Simulation summary

SiHCl3 on the clean rutile TiO2(110) surface, coverage 0.87 per nm², intact | r2SCAN+rVV10 (remark: at best metastable, as a reacted form is lower in r2SCAN+rVV10) | net Bader charge on the adsorbate: 0.06 e | vacuum level shift on adsorption: -0.49 eV